Computed values

- bare W(110), MoCl5 adsorbed on a full inhibitor layer of pinacolborane (bound by HBpin → BC6H12O2* + ½ H2; 2.7 per nm²), less one molecule per cell,, 1.48 nm² cell: transition-state theory on optB88-vdW//r²SCAN+rVV10 (remark: not checked against measurements; with estimated vibrations) Arrhenius activation energy of molecular desorption (400 °C) 6.04 eV, log10 of the rate constant of molecular desorption in s⁻¹ (250 °C) -39.5, log10 of the rate constant of molecular desorption in s⁻¹ (400 °C) -26.5, log10 of the rate constant of molecular desorption in s⁻¹ (550 °C) -18.3
- NH$_{2}$/NH-terminated amorphous Si$_{3}$N$_{4}$ (4.3 NH$_{2}$/nm², 4.3 NH/nm²), bis(ethylcyclopentadienyl)ruthenium adsorbed on a full inhibitor layer of 1,2-ethanedithiol (bound by ethanedithiol + NH2* → C2H5S2* + NH3; 3.4 per nm²), 1.16 nm² surface unit cell: transition-state theory on rev-vdW-DF2//r²SCAN+rVV10 (remark: not checked against measurements; crowded by its periodic images; one patch of a glass that a learned potential made; the reference layer relaxed to a lower form; the slab has a lower form; with estimated vibrations) Arrhenius activation energy of molecular desorption (250 °C) 0.59 eV, log10 of the rate constant of molecular desorption in s⁻¹ (150 °C) 11.2, log10 of the rate constant of molecular desorption in s⁻¹ (250 °C) 12.6